Calculated properties

When tetragonal Zr2Ir [I4/mcm] is calculated with DFT (r2SCAN), the magnetic moment is 0.0 μB/atom.

When Na on Ca's site in CaSnO3 [Pnma] is calculated with the study of a defect (r²SCAN, against HSE06's band edges, with one trapped carrier's self-interaction removed), the defect's formation energy in mid-gap, under the growth that favours it is 0.85 eV.

We ran r²SCAN+rVV10 on EuHg6P16Se [P1] and found that its density is 6.13 g/cm³, its energy above competing phases is 107 meV/atom and its cohesive energy is 2.85 eV/atom.

We ran DFT (r2SCAN) on monoclinic Ra2Zr6N9 [P2_1/c] and found that its formation energy is -1.6 eV/atom.

When SiC [P42/mnm] is calculated with DFT (r2SCAN), the density-of-states mass of the electrons is 0.58 mₑ, the density-of-states mass of the holes is 1.81 mₑ, the electrons' least distance to the next band, among the states near their edge is 2.35 eV, the electron mass in the lightest direction is 0.34 mₑ, the electron mass in the heaviest direction is 0.45 mₑ and the distance from the electrons' edge to the other spin's is 0.00 eV. Experiment gives SiC (α, P63mc) an electron mass of 0.6 m_e (averaged effective mass).

We ran DFT (r2SCAN) on the (102) surface of CrMn7Si2B3 [Pmmn] (remark: on (102), next to B, Mn and Si) and found that its energy of N2's fragments side by side in r2SCAN is -2.22 eV.

When rhombohedral Zn15Ti16OsO48 [R3] is calculated with r²SCANh, the computed band gap with spin-orbit coupling is 1.65 eV, the density is 5.49 g/cm³ and the energy above competing phases is 36 meV/atom.

When CsScTe2 [C2/c] is calculated with DFT (r2SCAN), the formation energy is -1.4 eV/atom.

We ran DFT (r2SCAN) on cubic titanium orthosilicate (TiSiO4) [F-43m] and found that its density is 1.89 g/cm³, its energy above competing phases is 85 meV/atom and its cohesive energy is 6.54 eV/atom.

When hexagonal Ca3Mg2Te5 [P6_3/mmc] is calculated with r²SCAN+rVV10, the density is 4.53 g/cm³, the energy above competing phases is 36 meV/atom and the cohesive energy is 3.81 eV/atom.

When a neutral N vacancy defect (Vac_N) in rhombohedral Sc8Zr7N6 [R-3m] (N-rich conditions) is calculated with DFT (r2SCAN), the formation energy is 4.7 eV.

We ran DFT (r2SCAN) on orthorhombic Ca2VO4Cl [Pbcm] and found that its shear modulus is 37 GPa and its Young's modulus is 93 GPa.

When triclinic Ga5IrSi3O15 [P-1] is calculated with hybrid DFT (HSE06), the magnetic moment is 0.0 μB/atom.

We ran hybrid DFT (HSE06) on orthorhombic magnesium orthosilicate (Mg2SiO4) [Cmc2_1] and found that its computed least direct gap is 6.75 eV. As measured, Mg2SiO4 (forsterite, Pnma) has a band gap of 8.7 eV (300 K, normal-incidence specular reflectance).

We ran r²SCANh on InGaF4 [Pnma] and found that its magnetic moment is 0.0 μB/atom.

When Th2N2ClF [R-3m] is calculated with r²SCAN+rVV10, the volume is 19 Å³/atom.

We ran hybrid DFT (HSE06) on tetragonal CaMgCl4 [I4_1/a] and found that its computed least direct gap is 6.76 eV.

We ran DFT (r2SCAN) on a monoclinic Ta10C9(011) slab [C2/m] and found that its work function is 3.7 eV.

When orthorhombic Ba2HgO3 [Immm] is calculated with DFT (r2SCAN), the density is 7.51 g/cm³, the energy above competing phases is 110 meV/atom and the cohesive energy is 4.17 eV/atom.

We ran r²SCAN, against HSE06's band edges on Ni substituting for Cu (Ni_Cu) in monoclinic LiCuHgHfO4 [P2/m] and found that its defect's donor level, below the conduction-band bottom is 2.21 eV, its defect's acceptor level, above the valence-band top is 2.32 eV, its defect's deepest level, from the nearer band edge is 0.99 eV, its peak energy of the acceptor's emission is 1.66 eV and its defect's classical barrier to capture is 1.25 eV.

When rhombohedral Ca2BiNbO6 [R3] is calculated with DFT (r2SCAN), the volume is 14 Å³/atom.

When tetragonal KY(C2O4)2·4H2O [I4_1/a] is calculated with r²SCAN+rVV10, the formation energy is -1.5 eV/atom.

We ran DFT (r2SCAN) on an orthorhombic BaSrScGaSnO3(011) slab [Pbcm] and found that its work function is 2.6 eV.

When hexagonal thallium(I) phosphate (Tl3PO4) [P6_3] is calculated with r²SCAN+rVV10, the density is 7.90 g/cm³, the energy above competing phases is -184 meV/atom and the cohesive energy is 4.45 eV/atom.